First-principles data

The (311) surface of Ti6Fe7Al16 [Fm-3m] was studied in r2SCAN, where its E_surf equals 2.0 J/m2.
Within r2SCAN+rVV10, the YScAl (001) surface [Cmcm] is found to have an E_surf of 1.4 J/m2.
the Co2Ga2Ge (0001) surface [P-3m1] (ISPIN = 1) was studied in r2SCAN, where its E_surf equals 1.6 J/m2.
Within r2SCAN, the Mg4InAl3Cr4S16 (10-1) surface [P2/m] is found to have an E_surf of 1.0 J/m2.